Calculated properties

DFT (PBEsol) run on SrK₂Sb₂O₇ in No. 139 finished: single-crystal elastic constant C13 = 43.10 GPa, single-crystal elastic constant C33 = 135.6 GPa, single-crystal elastic constant C44 = 32.17 GPa, Poisson's ratio ν_H in the Hill approximation = 0.258, isotropic aggregate V_P = 5.750 km/s, transverse elastic wave velocity in the polycrystal = 3.285 km/s
DFT (PBEsol) run on MnRu3Ga4 in P4/mmm finished: single-crystal elastic constant C13 = 159.9 GPa, single-crystal elastic constant C33 = 276.6 GPa, single-crystal elastic constant C44 = 105.1 GPa, maximum spin magnetic moment on a single atom = 2.506 Bohr magnetons, Poisson's ratio ν_H in the Hill approximation = 0.305, isotropic aggregate V_P = 5.526 km/s
DFT (PBEsol) run on TiGe2O6 in P-31m finished: single-crystal elastic constant C13 = 149.6 GPa, single-crystal elastic constant C33 = 326.5 GPa, single-crystal elastic constant C44 = 166.9 GPa, Poisson's ratio ν_H in the Hill approximation = 0.253, isotropic aggregate V_P = 8.673 km/s, transverse elastic wave velocity in the polycrystal = 4.984 km/s
DFT (r2SCAN) run on Zn₇Mn₆ in No. 166 (remark: not the ground state) finished: single-crystal elastic constant C13 = 55.16 GPa, single-crystal elastic constant C33 = 175.6 GPa, single-crystal elastic constant C44 = 43.41 GPa, maximum spin magnetic moment on a single atom = 4.136 Bohr magnetons, Poisson's ratio ν_H in the Hill approximation = 0.275, isotropic aggregate V_P = 4.767 km/s
DFT (PBEsol) run on LiNi₈ in No. 139 finished: single-crystal elastic constant C13 = 151.1 GPa, single-crystal elastic constant C33 = 267.1 GPa, single-crystal elastic constant C44 = 132.8 GPa, maximum spin magnetic moment on a single atom = 0.592 Bohr magnetons, Poisson's ratio ν_H in the Hill approximation = 0.289, isotropic aggregate V_P = 6.069 km/s
DFT (PBEsol) run on LiCu₂Au in No. 119 finished: single-crystal elastic constant C13 = 98.67 GPa, single-crystal elastic constant C33 = 144.4 GPa, single-crystal elastic constant C44 = 61.62 GPa, Poisson's ratio ν_H in the Hill approximation = 0.335, isotropic aggregate V_P = 4.080 km/s, transverse elastic wave velocity in the polycrystal = 2.033 km/s
DFT (r2SCAN) run on RhIrFe₆Ti₈ in No. 139 (remark: doubtful) finished: single-crystal elastic constant C13 = 60.12 GPa, single-crystal elastic constant C33 = 236.2 GPa, single-crystal elastic constant C44 = 73.92 GPa, maximum spin magnetic moment on a single atom = 1.460 Bohr magnetons, Poisson's ratio ν_H in the Hill approximation = 0.227, isotropic aggregate V_P = 5.500 km/s
DFT (r2SCAN) run on Pd₃MnLa₂P₄ in No. 115 (remark: not the ground state) finished: single-crystal elastic constant C13 = 82.76 GPa, single-crystal elastic constant C33 = 172.6 GPa, single-crystal elastic constant C44 = 53.08 GPa, maximum spin magnetic moment on a single atom = 3.986 Bohr magnetons, Poisson's ratio ν_H in the Hill approximation = 0.317, isotropic aggregate V_P = 5.003 km/s